formula  symmetry  case  method  remark  result
trigonal PbZn5S3Se3  P3m1  -  hybrid DFT (HSE06)  -  computed lowest direct bandgap 2.103 eV
rhombohedral ordered CdS0.5Se0.5  R-3m  -  LAK  -  computed energy band gap 0.56 eV
FeCoNi2B2  Fmm2  -2.4% uniaxial strain along [010]  DFT-PBEsol  -  longest Co bond length in the first coordination shell 2.671 Å; average lateral strain 0.780 %
monoclinic La2NiSnO6  P2_1/c  spins alternating (001) planes  vdW-DF-C09  doubtful: it includes the strain energy of another functional's geometry  ΔE relative to the ferromagnetic (FM) start -17.31 meV per Ni atom